Simulation summary

Crystal  Symmetry  System  Method  Theoretical largest E_g near the Fermi energy [eV]  Theoretical HOMO-LUMO gap [eV]
Zn7S5SeTe  R3m  neutral S interstitial, 42-atom cell  PBEsol  0.994  0.994
tetragonal Cs2ZrBr5I  I4mm, #107  neutral iodine monovacancy, 36-atom cell  r2SCAN  2.791  0.015